DFT results

Crystal	System	Functional	Remark	Minimum F(molecule)–H(surface) distance [Å]	Minimum O(molecule)–H(surface) distance [Å]	Minimum Mo(molecule)–O(surface) distance [Å]	Vertical position of the precursor's Mo atom relative to the topmost non-hydrogen atom of the unperturbed layer, positive above [Å]	q_Bader of the adsorbed molecule [e]
amorphous Al₂O₃ with 7.2 OH/nm²	MoOF4 adsorbed on a full inhibitor layer of bis(dimethylamino)dimethylsilane (bound by SiMe2(NMe2)2 + H* → SiC4H12N* + C2H7N; 1.8 per nm²), lateral cell area: 1.11 nm²	r²SCAN+rVV10	one patch of a glass that a learned potential made; the slab has a lower form	2.10	2.04	2.04	-1.7	-0.33